{"formula": "hydroxylated monoclinic HfO2(-111) surface (2.3 terminal OH/nm², 2.3 bridging OH/nm²)", "case": "C atom (bonded to 3 H and C; one of 3 alike) of intact adsorbed tBuCOOH, surface concentration Γ = 0.76 nm⁻²", "xc": "PBEsol ΔSCF on r2SCAN+rVV10 geometries", "remark": "not checked against measurements; at best metastable, as a reacted form is lower", "core-level C 1s binding-energy shift (relative to C bonded to 3 H and C in gaseous tBuCOOH, a mean over 3 such atoms) [eV]": -0.74}
{"formula": "dehydrated a-SiO2 surface carrying free OH groups (1.4 per nm²) alongside strained, exposed Si atoms", "case": "C atom (in C3H9Si; bonded to 3 H and Si; one of 3 alike) of the adsorbed product of the step O-H* + SiMe3(NMe2) → O-SiMe3* + HNMe2, surface concentration Γ = 0.69 nm⁻²", "xc": "HSE06 ΔSCF on r2SCAN+rVV10 geometries", "remark": "not checked against measurements; one small patch, and a learned potential made the glass; the surface is metastable, as it has a lower form; the product may have lower forms", "ΔBE(C 1s) vs. C bonded to 3 H and 1 Si in Me3SiNMe2(g) [eV]": -0.05}
{"formula": "bare β-Si3N4 (0001) surface", "case": "C atom (bonded to 2 O, and to N of the surface) of intact adsorbed CO2, surface concentration Γ = 0.67 nm⁻²", "xc": "PBEsol ΔSCF on r2SCAN+rVV10 geometries", "remark": "not checked against measurements; the surface is metastable, as it has a lower form; less sure, as electrons probably drifted into a level that the hole pulls down", "C 1s binding energy shift relative to C bonded to 2 O in gas-phase CO2 [eV]": -1.99}
{"formula": "bare, unpassivated (100) TiN", "case": "C atom (bonded to 2 H and 2 C) of intact adsorbed Si(nPr)(OMe)3, surface concentration Γ = 0.56 nm⁻²", "xc": "RPBE ΔSCF on r2SCAN+rVV10 geometries", "remark": "not checked against measurements; the hole is probably overscreened in this small cell", "core-level C 1s binding-energy shift (relative to C bonded to 2 H and 2 C in gaseous Si(nPr)(OMe)3, after adding the adsorbate-free surface's work function) [eV]": -1.83}
{"formula": "pristine molybdenum (110) substrate", "case": "C atom (bonded to 3 H and C; one of 4 alike) of intact adsorbed Hf(NEtMe)4, surface concentration Γ = 0.65 nm⁻²", "xc": "RPBE ΔSCF on r2SCAN+rVV10 geometries", "remark": "not checked against measurements; a charge-transfer final state, so the main line may lie higher", "core-level C 1s binding-energy shift (relative to C bonded to 3 H and C in gaseous Hf(NEtMe)4, after adding the adsorbate-free surface's work function) [eV]": -0.19}
{"formula": "TaN(100) (cubic, clean, distorted)", "case": "C atom (in C12H30N4W; bonded to 3 H and N; one of 4 alike) of reacted W(NtBu)2(NMe2)2 (split into C10H24N3W (on N and Ta) and C2H6N (on Ta)), surface concentration Γ = 0.65 nm⁻²", "xc": "PBEsol ΔSCF on r2SCAN+rVV10 geometries", "remark": "not checked against measurements; the thin slab distorts; the surface is metastable, as it has a lower form; the slab is probably too thin, so it may be 0.4 eV off; other products may be lower", "core-level C 1s binding-energy shift (relative to C bonded to 3 H and N in gaseous W(NtBu)2(NMe2)2, after adding the adsorbate-free surface's work function) [eV]": -1.62}
{"formula": "chlorine-passivated Si(100)-2×1 surface with a single Cl on every dimer atom", "case": "C atom (in C6H18AlN3; bonded to 3 H and N; C-N 1.49 Å; one of 2 alike) of reacted Al(NMe2)3 (turned into C6H18AlClN3 (with Cl from the slab, on Si)), surface concentration Γ = 0.85 nm⁻²", "xc": "PBEsol ΔSCF on r2SCAN+rVV10 geometries", "remark": "not checked against measurements; other products may be lower", "C 1s ΔBE vs. C bonded to 3 H and N in the gas-phase TDMAA monomer [eV]": -0.59}
{"formula": "amorphous Ta2O5 with 4.7 OH per nm²", "case": "C atom (in C6H16HfN2; bonded to 3 H and C; one of 2 alike) of the adsorbed product of the step O-H* + O-Hf(NEtMe)3* → (O)2Hf(NEtMe)2* + HNEtMe (earlier: Hf(NEtMe)4 binds at O-H and loses NEtMe as HNEtMe), coverage 0.79 per nm²", "xc": "r2SCAN ΔSCF on r2SCAN+rVV10 geometries", "remark": "not checked against measurements; one small patch, and a learned potential made the glass; the surface is metastable, as it has a lower form; the product may have lower forms", "C 1s core-level shift vs. C bound to 3 H and another C in gas-phase TEMAH [eV]": -0.69, "initial-state C 1s CLS vs. C bonded to 3 H and C in gas-phase Hf(NEtMe)4 [eV]": 0.07, "C 1s CLS final-state contribution (ref. C bonded to 3 H and C, gaseous Hf(NEtMe)4) [eV]": -0.76}
{"formula": "hydroxylated (0001) surface of α-Al2O3 with a bridging OH density of 15.3 nm⁻²", "case": "C atom (bonded to O and 2 C; one of 6 alike) of intact adsorbed In(acac)3, surface concentration Γ = 0.73 nm⁻²", "xc": "r2SCAN ΔSCF on r2SCAN+rVV10 geometries", "remark": "not checked against measurements; less sure, as electrons probably drifted into a level that the hole pulls down", "core-level C 1s binding-energy shift (relative to C bonded to O and 2 C in gaseous In(acac)3) [eV]": -0.87, "final-state (screening) part of the C 1s shift (relative to C bonded to O and 2 C in gaseous In(acac)3) [eV]": -0.82}
{"formula": "nitrided SiO2 layer on (11-20)-oriented 4H-SiC", "case": "C atom (bonded to 1 H at 1.11 Å and 3 Si at 1.94 to 1.98 Å; bonded to the added H; 3.8 Å into the 4H-SiC from the interface) at interstitial H (charge +1; 4.8 Å into the 4H-SiC from the interface) in a stack", "xc": "PBEsol ΔSCF on HSE06 geometries", "remark": "atoms' shifts narrowly missed their lab check; one small model of the interface", "C 1s CLS vs. the same atom with the defect absent [eV]": 1.53, "C 1s initial-state shift referenced to the same atom without the defect [eV]": 1.55, "final-state (screening) contribution to the C 1s binding energy shift relative to the same atom in the defect-free structure [eV]": -0.02}
{"formula": "pristine ruthenium (0001) substrate", "case": "C atom (bonded to 4 C; C-C 1.52 to 1.55 Å) of intact adsorbed 2,2,6,6-tetramethyl-3,5-heptanedione (enol), surface concentration Γ = 0.63 nm⁻²", "xc": "r2SCAN ΔSCF on r2SCAN+rVV10 geometries", "remark": "not checked against measurements", "core-level C 1s binding-energy shift (relative to C bonded to 4 C in gaseous Hthd, 1.53, 1.53, 1.54 and 1.54 Å from its heavy neighbours, after adding the adsorbate-free surface's work function) [eV]": -0.81, "initial-state part of the C 1s shift (relative to C bonded to 4 C in gaseous Hthd, 1.53, 1.53, 1.54 and 1.54 Å from its heavy neighbours, after adding the adsorbate-free surface's work function) [eV]": 1.15, "final-state (screening) part of the C 1s shift (relative to C bonded to 4 C in gaseous Hthd, 1.53, 1.53, 1.54 and 1.54 Å from its heavy neighbours, after adding the adsorbate-free surface's work function) [eV]": -1.96}
{"formula": "pristine copper (111) substrate", "case": "C atom (in a molecule with no bond to the surface; bonded to 2 H, N and C; one of 3 alike) of intact adsorbed NEt3, surface concentration Γ = 1.14 nm⁻²", "xc": "r2SCAN ΔSCF on r2SCAN+rVV10 geometries", "remark": "not checked against measurements; a charge-transfer final state, so the main line may lie higher", "core-level C 1s binding-energy shift (relative to C bonded to 2 H, N and C in gaseous NEt3, after adding the adsorbate-free surface's work function) [eV]": -0.86, "final-state (screening) part of the C 1s shift (relative to C bonded to 2 H, N and C in gaseous NEt3, after adding the adsorbate-free surface's work function) [eV]": -2.37}